Calculated properties

Compound; Symmetry; Case; Theory; Remark; Result
RhSi; Pnma; stoichiometric crystal; r²SCAN + transition-state theory with r²SCAN vibrations; "this method missed its lab check on diffusion in compounds; a lower path may exist"; "Arrhenius activation energy of the c-axis mass-transport diffusion coefficient of Rh (not the tracer coefficient) at 300 °C 5.30 eV; log10 D_Rh (cm²/s) at 100 °C, ∥ c, net transport, not tracer -68.8; log10 D_Rh (cm²/s) at 300 °C, ∥ c, net transport, not tracer -43.8; log10 D_Rh (cm²/s) at 400 °C, ∥ c, net transport, not tracer -36.9; pre-exponential factor of the net-transport (non-tracer) diffusion coefficient of Rh along the c axis 700 cm²/s; activation volume for net-transport (non-tracer) diffusion of Rh along the c axis 0.66 atomic volumes"
Rh2Si; Pnma; Si excess of 0.2 at.%; RPBE + transition-state theory with r²SCAN vibrations; "the same calculation in r2SCAN missed its lab check on diffusion in compounds; a lower path may exist"; "Arrhenius activation energy of the c-axis mass-transport diffusion coefficient of Rh (not the tracer coefficient) at 300 °C 1.25 eV; log10 D_Rh (cm²/s) at 100 °C, ∥ c, net transport, not tracer -22.4; log10 D_Rh (cm²/s) at 300 °C, ∥ c, net transport, not tracer -16.4; log10 D_Rh (cm²/s) at 400 °C, ∥ c, net transport, not tracer -14.8"